DFT results

* wurtzite zinc oxide in P6_3mc, Zn-site Ru, charge +1, spin 5/2, about C3v symmetry, nucleus: Zn with 4 O at 1.95 to 2.02 Å, 3.29 Å from the atom with the most spin, mean of 3 alike: PBEsol on HSE06 geometries quadrupole coupling eQVzz/h of ⁶⁷Zn 11.4 MHz, net spin on the atom (in its Voronoi cell) 0.013 electrons